DFT results

Li₄PaSe₈Y₃ [R-3m] by r²SCAN → nearest neighbours (Li–Se) 2.82 Å, nearest neighbours (Y–Se) 2.87 Å, nearest neighbours (Pa–Se) 2.90 Å
PaBr4F [I4/m] by r2SCAN+rVV10 → nearest neighbours (Pa–F) 2.25 Å, nearest neighbours (Pa–Br) 2.66 Å
Cl₈CsIn₂Zr [P-1] by r2SCAN+rVV10 → nearest neighbours (Zr–Cl) 2.46 Å, nearest neighbours (In–Cl) 2.60 Å, nearest neighbours (Cs–Cl) 3.47 Å
La2TiN3H [Immm] by r²SCAN → nearest neighbours (Ti–H) 1.86 Å, nearest neighbours (Ti–N) 1.99 Å, nearest neighbours (La–N) 2.49 Å
As₄HfScSr₂ [P2/m] by r2SCAN+rVV10 → nearest neighbours (Hf–As) 2.73 Å, nearest neighbours (Sc–As) 2.77 Å, nearest neighbours (Sr–As) 3.07 Å
CuF₈HgNa₂ [P-1] by r²SCAN → nearest neighbours (Cu–F) 1.76 Å, nearest neighbours (Hg–F) 2.05 Å, nearest neighbours (Na–F) 2.31 Å
IrSnYb [P-62m] by r²SCAN → nearest neighbours (Ir–Sn) 2.75 Å, nearest neighbours (Yb–Ir) 2.98 Å
AsC₂GeTi₄ [P-6m2] by r²SCAN → nearest neighbours (Ti–C) 2.14 Å, nearest neighbours (Ti–As) 2.60 Å, nearest neighbours (Ti–Ge) 2.74 Å
Cs3LaF7 [Cm] by r²SCAN → nearest neighbours (F–F) 2.31 Å, nearest neighbours (La–F) 2.31 Å, nearest neighbours (Cs–F) 2.89 Å
Ni2In-type strontium hydride by r²SCAN → nearest neighbours (Sr–H) 2.37 Å
Fe₇Ge₄ [Cmcm] by r²SCAN → nearest neighbours (Fe–Ge) 2.40 Å, nearest neighbours (Fe–Fe) 2.50 Å
BiBr₆CsRb₂ [P2₁/c] by r2SCAN+rVV10 → nearest neighbours (Bi–Br) 2.86 Å, nearest neighbours (Rb–Br) 3.37 Å, nearest neighbours (Cs–Br) 3.46 Å
AuLa₃Se₇Sn [P6₃] by r2SCAN+rVV10 → nearest neighbours (Sn–Se) 2.49 Å, nearest neighbours (Au–Se) 2.54 Å, nearest neighbours (La–Se) 3.02 Å
CeH₄Ir [C2/c] by r²SCAN → nearest neighbours (Ir–H) 1.66 Å, nearest neighbours (Ce–H) 2.52 Å
InLaOSr₂ [P4/mmm] by r2SCAN+rVV10 → nearest neighbours (Sr–O) 2.56 Å, nearest neighbours (La–O) 2.57 Å, nearest neighbours (La–In) 3.62 Å
Li₂NiPb₂PdSc₂ [P-4m2] by r²SCAN → nearest neighbours (Li–Pb) 2.77 Å, nearest neighbours (Ni–Pb) 2.77 Å, nearest neighbours (Li–Sc) 2.79 Å, nearest neighbours (Sc–Pd) 2.83 Å